Relaxed structures from a DFT study of the reaction GaCl(g) → GaCl* (adsorption of a growth species) on clean InSb(110)

They can include metastable forms and reference structures, such as a clean host or a free molecule. Learned potentials proposed many of the starting structures, and made any amorphous part.

A slab (ClGaH12In30Sb30), relaxed in r2SCAN+rVV10 with the first 24 atoms held:
74
Lattice="13.8336 0 0 0 13.0424 0 0 0 27.5" pbc="T T F"
H 0 1.01 6
H 4.611 1.01 6
H 9.222 1.01 6
H 2.306 3.898 6.024
H 6.917 3.898 6.024
H 11.528 3.898 6.024
H 0 7.532 6
H 4.611 7.532 6
H 9.222 7.532 6
H 2.306 10.419 6.024
H 6.917 10.419 6.024
H 11.528 10.419 6.024
In 0 0 7.429
In 4.611 0 7.429
In 9.222 0 7.429
Sb 2.306 4.891 7.429
Sb 6.917 4.891 7.429
Sb 11.528 4.891 7.429
In 0 6.521 7.429
In 4.611 6.521 7.429
In 9.222 6.521 7.429
Sb 2.306 11.412 7.429
Sb 6.917 11.412 7.429
Sb 11.528 11.412 7.429
In 2.305 3.165 9.684
In 6.917 3.172 9.692
In 11.527 3.173 9.692
In 2.306 9.672 9.673
In 6.928 9.677 9.677
In 11.518 9.678 9.677
Sb -0.001 1.533 9.756
Sb 4.613 1.532 9.756
Sb 9.223 1.537 9.754
Sb 9.223 8.035 9.784
Sb 4.618 8.055 9.755
Sb 13.828 8.055 9.756
Sb 2.306 4.785 12.013
Sb 6.912 4.763 12.041
Sb 11.533 4.764 12.041
In 4.615 6.414 12.031
In 13.83 6.414 12.031
Sb 2.306 11.246 12.028
Sb 6.92 11.276 12.021
Sb 11.525 11.276 12.022
In 0.014 12.899 12.006
In 4.598 12.899 12.007
In 9.222 12.92 12.016
In 9.223 6.4 12.085
Sb 0.028 1.55 14.259
Sb 4.583 1.55 14.26
Sb 9.222 1.599 14.258
Sb 4.618 8.058 14.336
Sb 13.827 8.058 14.336
In 2.306 3.223 14.39
In 6.879 3.194 14.422
In 11.565 3.194 14.422
In 2.305 9.694 14.43
In 6.931 9.698 14.394
In 11.513 9.699 14.394
Sb 9.223 7.99 14.46
In 9.222 12.524 16.049
In 4.621 5.899 16.124
In 13.826 5.898 16.123
In 0.073 12.465 16.066
In 4.539 12.464 16.065
In 9.224 5.873 16.43
Sb 6.858 4.437 16.948
Sb 11.59 4.435 16.947
Sb 2.307 4.523 16.915
Sb 2.306 11.03 16.944
Sb 6.913 11.137 16.877
Sb 11.532 11.138 16.877
Ga 9.224 9.277 17.212
Cl 9.227 7.319 18.627

A slab (ClGaH12In30Sb30), relaxed in r2SCAN+rVV10 with the first 24 atoms held:
74
Lattice="13.8336 0 0 0 13.0424 0 0 0 27.5" pbc="T T F"
H 0 1.01 6
H 4.611 1.01 6
H 9.222 1.01 6
H 2.306 3.898 6.024
H 6.917 3.898 6.024
H 11.528 3.898 6.024
H 0 7.532 6
H 4.611 7.532 6
H 9.222 7.532 6
H 2.306 10.419 6.024
H 6.917 10.419 6.024
H 11.528 10.419 6.024
In 0 0 7.429
In 4.611 0 7.429
In 9.222 0 7.429
Sb 2.306 4.891 7.429
Sb 6.917 4.891 7.429
Sb 11.528 4.891 7.429
In 0 6.521 7.429
In 4.611 6.521 7.429
In 9.222 6.521 7.429
Sb 2.306 11.412 7.429
Sb 6.917 11.412 7.429
Sb 11.528 11.412 7.429
Sb 13.826 1.543 9.749
In 2.309 3.157 9.679
In 6.924 3.173 9.693
In 11.516 3.168 9.691
In 2.309 9.676 9.671
In 6.923 9.691 9.691
In 11.519 9.682 9.685
Sb 4.622 1.539 9.755
Sb 9.219 1.528 9.764
Sb 9.218 8.042 9.768
Sb 4.619 8.052 9.757
Sb 13.831 8.052 9.757
Sb 2.314 4.732 12.031
In 13.828 6.347 11.988
In 4.619 6.377 12.006
In 9.21 6.385 12.04
Sb 2.314 11.347 11.967
Sb 6.939 11.289 12.046
Sb 11.514 11.288 12.031
In 4.65 12.945 12.033
In 13.804 12.94 12.018
Sb 6.912 4.728 12.068
Sb 11.511 4.737 12.057
In 9.229 12.965 12.07
Sb 0.003 8.05 14.226
In 2.312 9.682 14.24
Sb 13.82 1.571 14.303
Sb 4.602 8.023 14.273
Sb 9.221 8.054 14.321
Sb 4.602 1.533 14.351
Sb 9.231 1.598 14.37
In 6.895 9.672 14.398
In 11.531 9.69 14.394
In 2.301 3.214 14.451
In 6.898 3.23 14.521
In 11.549 3.273 14.523
In 13.682 12.447 16.044
In 4.7 12.383 16.095
In 9.186 12.434 16.088
In 9.248 5.952 16.179
In 4.578 6.107 16.341
In 0.136 6.167 16.316
Sb 2.23 11.101 16.756
Sb 2.329 4.51 16.932
Sb 6.941 10.97 16.946
Sb 11.472 11.011 16.925
Sb 6.911 4.626 16.993
Sb 11.626 4.693 16.996
Ga 1.672 8.416 17.594
Cl 3.963 7.983 18.175

A slab (ClGaH12In30Sb30), relaxed in r2SCAN+rVV10 with the first 24 atoms held:
74
Lattice="13.8336 0 0 0 13.0424 0 0 0 27.5" pbc="T T F"
H 0 1.01 6
H 4.611 1.01 6
H 9.222 1.01 6
H 2.306 3.898 6.024
H 6.917 3.898 6.024
H 11.528 3.898 6.024
H 0 7.532 6
H 4.611 7.532 6
H 9.222 7.532 6
H 2.306 10.419 6.024
H 6.917 10.419 6.024
H 11.528 10.419 6.024
In 0 0 7.429
In 4.611 0 7.429
In 9.222 0 7.429
Sb 2.306 4.891 7.429
Sb 6.917 4.891 7.429
Sb 11.528 4.891 7.429
In 0 6.521 7.429
In 4.611 6.521 7.429
In 9.222 6.521 7.429
Sb 2.306 11.412 7.429
Sb 6.917 11.412 7.429
Sb 11.528 11.412 7.429
Sb 4.614 1.552 9.746
In 2.288 3.153 9.679
In 6.937 3.155 9.68
In 11.527 3.18 9.695
Sb 4.612 8.051 9.741
In 2.302 9.679 9.68
In 6.925 9.675 9.676
In 11.531 9.701 9.7
Sb 9.239 1.529 9.762
Sb 13.818 1.532 9.763
Sb 9.236 8.043 9.773
Sb 13.827 8.044 9.772
In 4.611 6.294 11.922
Sb 2.277 4.717 12.044
Sb 6.948 4.718 12.043
In 9.242 6.374 12.041
In 13.82 6.376 12.039
Sb 2.302 11.327 11.994
Sb 6.924 11.329 11.984
Sb 11.532 11.322 12.046
In 4.612 12.964 12.024
Sb 11.531 4.698 12.092
In 0.006 12.971 12.069
In 9.222 12.966 12.066
Sb 4.608 8.015 14.105
Sb 4.612 1.625 14.309
Sb 0.018 8.068 14.302
Sb 9.211 8.067 14.302
In 2.355 9.681 14.299
In 6.865 9.673 14.277
Sb 0.071 1.526 14.422
Sb 9.158 1.514 14.422
In 11.531 9.681 14.374
In 11.53 3.112 14.506
In 2.33 3.313 14.546
In 6.903 3.302 14.538
In 4.584 12.493 16.035
In 0.017 5.958 16.146
In 9.226 5.951 16.141
In 0.011 12.329 16.14
In 9.234 12.323 16.148
In 4.632 6.449 16.414
Sb 6.787 10.962 16.825
Sb 11.538 4.575 16.945
Sb 2.413 10.942 16.861
Sb 11.538 10.927 16.947
Sb 6.852 4.736 16.992
Sb 2.397 4.756 17
Ga 4.772 8.86 17.908
Cl 4.716 9.47 19.998
